First-principles data

- Ta₆In₃C₄ [R3m]: r2SCAN compression modulus 194 GPa
- GeSi₅ [Pbam]: r²SCAN+rVV10 compression modulus 91 GPa
- AgAlP₂S₆ [P2₁]: r²SCAN+rVV10 compression modulus 35 GPa
- Lu2RuAl [Fm-3m]: r2SCAN compression modulus 106 GPa
- Cu₂SiTe₃ [Cc]: r²SCAN+rVV10 compression modulus 62 GPa
- Y₂NiGe₃ [Fddd]: r2SCAN compression modulus 99 GPa
- Pt₃Ga₂Si₄ [Imm2]: r2SCAN compression modulus 160 GPa
- TlGd4Al3Ta2O16 [Pc]: r²SCAN+rVV10 compression modulus 115 GPa
- Ni₉Pd₄SiTe₂₅ [P3]: r2SCAN compression modulus 43 GPa
- Ni5As3 [C2/c]: r2SCAN compression modulus 145 GPa
- K₂W₆Se₃S₃ [P3̄]: r²SCAN+rVV10 compression modulus 44 GPa
- SrTh2ON2 [I4/mmm]: r2SCAN compression modulus 149 GPa
- Cd₄SeS₃ [Pm3̄m]: r²SCAN+rVV10 compression modulus 83 GPa
- Gd2IrO6 [P212121]: r2SCAN compression modulus 139 GPa
- TlAgHg₂S₄ [Pmn2₁]: r²SCAN+rVV10 compression modulus 59 GPa
- MnCo₃Si₆ [Immm]: r2SCAN compression modulus 223 GPa